Simulation summary

Q: What does DFT (r2SCAN) give for Sn at the Σ11 (113)[1-10] symmetric tilt grain boundary in fcc Rh (one solute atom per 0.84 nm²) (remark: this method missed its lab check)?
A: The solute binding energy at the most stable site relative to a substitutional site in bulk Rh, negative if bound is -0.29 eV.